Within PET-MAD-S 1.6 (machine-learned potential), Mg₂Cu₆C (magnesium copper carbide) (Fm3̄m, cubic) is found to have an isotropic aggregate VP of 4.723 km/s, a transverse wave speed cT in a polycrystalline solid of 1.841 km/s and a Debye temperature from elastic wave velocities of 269.5 K. Within r2SCAN+rVV10, KAgZn₃S₂O₂ (Cm, monoclinic) is found to have a V/N of 17 Å^3/atom.